First-principles data

[DFT-HSE06] hexagonal tripotassium antimonide, P = 3 GPa: computed smallest direct gap = 1.319 eV [experimental value: K3Sb (hexagonal, Na3As type, P63/mmc): band gap 1.1 eV (n-type)]
[PBE+rVV10L] FeSeS in Pmn21: volume = 14.9 Å³ per atom